Calculated properties

According to LDA on r2SCAN+rVV10 geometries, an unsupported 6-cation-layer slab model of the rutile (P42/mnm) GeO₂ (101) surface (2×1 cell, with 1 × (3 O replaced by 2 N) on each face per 46 Å² cell) (remark: not checked against measurements) has a surface energy (mean of both faces, relative to the crystal and free NH3 and H2O at 0 K) of 2.65 J/m², an energy relative to the bulk rutile (P42/mnm) phase and free NH3 and H2O at 0 K of 639.6 meV per cation, an energy change from the bare film (per 3 O replaced by 2 N, taking up NH3 and giving off H2O, negative if favorable) of 2.054 eV and a magnitude of the difference between its faces' vacuum levels of 0.00 eV.

At the DD-PBE0 on HSE06 geometries level, Y_Zr in monoclinic ZrO₂ (#14) (charge 0, spin 1/2, about C1 symmetry, nucleus: Y with 7 O at 2.17 to 2.37 Å, part of the defect, 2.37 Å from the atom with the most spin) (remark: a lower, rearranged state exists) shows a net spin on the atom (in its Voronoi cell) of -0.005 electrons.

At the r²SCAN level, an O atom (bonded to 2 In, 1 Ga and 1 Zn; 2.67 Å from the defect) at an O vacancy with one H 2.3 Å away (charge -1; as H on metal; the missing O was bonded to 2 In and 1 Ga; the metals nearest to the vacant site are Ga at 1.4 Å, In at 1.8 Å, In at 2.2 Å, Ga at 3.3 Å and Zn at 3.5 Å) in non-crystalline InGaZnO₄ formed by cooling at 3 kelvin per picosecond (remark: such values missed their lab check; a learned potential made the glass; metals trap two of the electrons, and in HSE06 such forms are almost never as stable as charge +1) shows a quadrupole coupling C_Q of ¹⁷O of -3.44 MHz and a field-gradient asymmetry η of 0.45.

According to PBE0-D3(BJ)//ωB97X-D3(BJ), neutral loss of SiH₃ on electron ionization of gaseous Mn(SiH₃)(CO)₅ (products: Mn(CO)₅⁺ + SiH₃ + 2 e⁻) (remark: not checked against measurements; the double hybrid and the other functionals disagree) has a thermochemical threshold energy at 0 K of 10.11 eV.

At the r2SCAN+rVV10 level, N2H4 adsorbed on fluorinated rutile TiO2(110), with 5.2 terminal F and 5.2 bridging F per nm² (coverage 0.87 per nm², intact) (remark: not checked against measurements; depends on the slab's thickness; the surface is metastable, as it has a lower form) shows an adsorption energy (negative if bound) of -1.25 eV.

At the level of a mean-field microkinetic model on r2SCAN+rVV10//rev-vdW-DF2 (worse than guessing on published processes), thermal ALD of CoSi2 on Co/Si-terminated CoSi2(110) from Co(acac)2, then Si3H8 (doses: 10 Pa for 2 s then 100 Pa for 10 s, with 5 s purges, acac: acetylacetonate) (remark: this model missed its lab check; the model has no sink for the precursor's carbon, so any that stays limits growth; the precursor may be bound too weakly, as this method favours another spin; no growth of CoSi2, with solid C favoured; that may be false, as this functional puts deposition too far uphill) shows a net Co growth per cycle (200 °C) of 0.00 atoms/nm², a net Si growth per cycle (200 °C) of 0.00 atoms/nm², a net Co growth per cycle (300 °C) of 0.00 atoms/nm², a net Si growth per cycle (300 °C) of 0.00 atoms/nm², a net Co growth per cycle (400 °C) of 0.00 atoms/nm² and a net Si growth per cycle (400 °C) of 0.00 atoms/nm².

According to DD-r2SCAN, the Mg_C-V_C associate in cubic diamond (C) (net spin 0 μB at charge 0 and 1 μB at charge -1, in a metastable form at charge -1) (remark: may be a broken-symmetry spin state; such values missed their lab check) has a vertical emission energy if radiative (electron capture at charge 0) of 2.89 eV, a vertical photoionization energy (electron release from charge -1) of 3.24 eV, a vertical emission energy if radiative (hole capture at charge -1) of 2.35 eV and a vertical photoionization energy (hole release from charge 0) of 2.69 eV.

At the RPBE level, a single Mn adatom on W(110), with half a layer of O in threefold hollows (2×1) (including any reaction with the surface) (remark: the same calculation in r2SCAN+rVV10 missed its lab check; it reacts with the surface, and a lower structure may well be missing) shows a binding energy against the free atom (positive if bound) of 2.17 eV.